Calculated properties

We ran HSE06 on r2SCAN geometries on an O atom (bonded to 1 In, 1 Ga and 2 Zn at 1.84 to 2.30 Å) in a-InGaZnO₄ (no defects, quench #1) (remark: such values missed their lab check; a learned potential made the glass) and found that its ¹⁷O NMR quadrupolar coupling parameter C_Q is -3.65 MHz.